PET-OMAD-S (machine-learned potential) predicts that orthorhombic Zr8Zn4InGa3 (space group #71) (-3% biaxial strain in the (010) plane) has an E_strain of 11.35 meV atom⁻¹ and a mean in-plane stress σ∥ (positive = tensile) of -3.698 GPa.